| Crystal | Symmetry | Case | Functional | Remark | E_vac − E_CBM [eV] |
|---|---|---|---|---|---|
| TlPO3 | P21/c | (001) surface, 6.0 Å film | HSE12s | - | 2.42 |
| Au1 Se3 Sr1 Y1 | - | film, in (010) orientation,, about 8 Å thick (on the ordered crystal's own axes) | r2SCAN | - | 3.61 |
| InSb2Se | P-1 | (010) surface, 13.9 Å film | sX-LDA | - | 4.17 |
| Ba1 La1 N1 O1 (11-20) surface | R3m, No. 160 | 5.7 Å film | TM | - | 1.52 |
| As5 B4 Ga1 (100) surface | Imm2, No. 44 | 5.2 Å film | HSE06 | - | 5.44 |
| Pt5 Se7 Te3 | Cm, No. 8 | two-dimensional crystal, 1 layer | r2SCAN | doubtful | 4.64 |
| Co1 Na3 O2 (100) surface | P4_2/mnm, No. 136 | 13.9 Å film | r2SCAN | - | 1.59 |
| O1 S2 Sb2 (110) surface | Cmc2_1, No. 36 | 14.8 Å film | mTASK | - | 3.36 |